DFT results

rev-vdW-DF2 run on CH₂CHC(C)O on Ru(10-15) finished: shortest C-Ru distance (adsorbate C, surface Ru) = 2.02 angstrom, shortest O-Ru distance (adsorbate O, surface Ru) = 1.99 angstrom, largest C-C bond length inside the adsorbate = 1.47 angstrom, intra-adsorbate C–O bond length = 1.34 angstrom, intra-adsorbate C–H bond length = 1.09 angstrom